InGaZnO4 in a low-density amorphous state at 5.53 g/cm³, O atom (bonded to 2 In and 1 Ga at 1.81 to 2.11 Å), pristine structure from quench run 3 / DFT (r2SCAN) (remark: such values missed their lab check; a learned potential made the glass) / ¹⁷O quadrupolar coupling constant C_Q: 3.62 MHz / quadrupolar asymmetry parameter η_Q: 0.67
amorphous In-Ga-Zn-O (In:Ga:Zn = 2:3:1), O atom (bonded to 3 Ga; 3.65 Å from the defect) at interstitial H (charge +1; as a hydroxyl; nearest metals Ga at 2.6 Å, Zn at 2.6 Å, Ga at 2.6 Å, Ga at 2.9 Å and Ga at 3.3 Å) / DFT (r2SCAN) (remark: such values missed their lab check; a learned potential made the glass) / ¹⁷O quadrupolar coupling constant C_Q: 5.90 MHz / quadrupolar asymmetry parameter η_Q: 0.19
amorphous ternary oxide containing indium and gallium in a mole ratio of 3 to 1, O atom (bonded to 2 In and 1 Ga; to 2 In and 2 Ga without the defect; 2.46 Å from the defect) at an O vacancy holding one H (charge +1; as H on metal; the missing O was bonded to 3 In and 1 Ga; nearest metals Ga at 1.8 Å, In at 2.3 Å, In at 2.4 Å, In at 2.8 Å and In at 3.7 Å) / DFT (r2SCAN) (remark: such values missed their lab check; a learned potential made the glass) / ¹⁷O quadrupolar coupling constant C_Q: 5.47 MHz / quadrupolar asymmetry parameter η_Q: 0.46
amorphous In-Ga-Zn-O (In:Ga:Zn = 2:1:1), O atom (neighbours Ga at 1.84 Å (which has 3 O), In at 2.13 Å (6 O), In at 2.15 Å (6 O); 3.07 Å from the defect) at an O vacancy (charge 0; the missing O was bonded to 1 In, 1 Ga and 1 Zn; nearest metals Zn at 1.5 Å, Ga at 1.7 Å, In at 2.1 Å, Ga at 2.9 Å and Zn at 3.5 Å) / LAK on r2SCAN geometries (remark: such values missed their lab check; a learned potential made the glass; the sign means little, as η is near 1) / ¹⁷O quadrupolar coupling constant C_Q: -3.36 MHz / quadrupolar asymmetry parameter η_Q: 0.95
amorphous In-Ga-Zn-O (In:Ga:Zn = 1:2:1), O atom (bonded to 2 In and 1 Ga at 1.86 to 2.08 Å), pristine structure from quench run 2 / DFT (r2SCAN) (remark: such values missed their lab check; a learned potential made the glass) / ¹⁷O quadrupolar coupling constant C_Q: 4.61 MHz / quadrupolar asymmetry parameter η_Q: 0.38
amorphous Ga2O3, O atom (of a hydroxyl; neighbours Ga at 1.87 Å (which has 4 O), Ga at 1.95 Å (5 O); H at 1.002 Å; 1.0 Å from the defect) at interstitial H (charge +1; as a hydroxyl; nearest metals Ga at 2.4 Å, Ga at 2.4 Å, Ga at 2.7 Å, Ga at 2.7 Å and Ga at 2.7 Å) / HSE06 on r2SCAN geometries (remark: such values missed their lab check; a learned potential made the glass; the sign means little, as η is near 1) / ¹⁷O quadrupolar coupling constant C_Q: 6.34 MHz / quadrupolar asymmetry parameter η_Q: 0.83
amorphous In-Ga-Zn oxide (In:Ga:Zn = 4:2:3), O atom (neighbours Zn at 1.89 Å (which has 4 O), In at 2.07 Å (4 O), In at 2.15 Å (6 O); 2.56 Å from the defect) at interstitial H (charge -1; as H on metal; nearest metals In at 1.8 Å, In at 2.0 Å, Ga at 2.8 Å, Zn at 3.3 Å and Zn at 3.4 Å) / HSE06 on r2SCAN geometries (remark: such values missed their lab check; a learned potential made the glass; usually not the lowest form at this charge; includes a lasting rearrangement of the glass) / ¹⁷O quadrupolar coupling constant C_Q: 4.37 MHz / quadrupolar asymmetry parameter η_Q: 0.08
amorphous In-Ga-Zn oxide (In:Ga:Zn = 3:1:2), O atom (bonded to 1 In and 3 Zn; 3.81 Å from the defect) at an O vacancy (charge 0; the missing O was bonded to 1 In, 1 Ga and 2 Zn; nearest metals Ga at 1.7 Å, Zn at 1.8 Å, Zn at 1.9 Å, In at 2.6 Å and Ga at 3.3 Å) / DFT (r2SCAN) (remark: such values missed their lab check; a learned potential made the glass) / ¹⁷O quadrupolar coupling constant C_Q: 2.07 MHz / quadrupolar asymmetry parameter η_Q: 0.75